| Formula | System | Functional | Remark | Result |
|---|---|---|---|---|
| reactant complex (RC) for AlCl3 + CH3CH(CH3)OH → Al(CH3CH(CH3)O)Cl2 + HCl (protolysis, gas phase) | singlet spin state | ωB97M-V//ωB97X-D3(BJ) | not checked against measurements | enthalpy relative to the separated reactants at 298 K -143.7 kJ mol⁻¹ |
| gas-phase reaction Al(CH3CH(CH2)CH3)2(N(CH3)2) → Al(CH3CH(CH2)CH3)(N(CH3)2)(CH3) + CH3CHCH2 | - | optB88-vdW//PBE0-D3(BJ) | the same calculation in ωB97M-V missed its lab check on main-group barriers | single-step activation enthalpy at 298 K 154.9 kJ mol⁻¹ |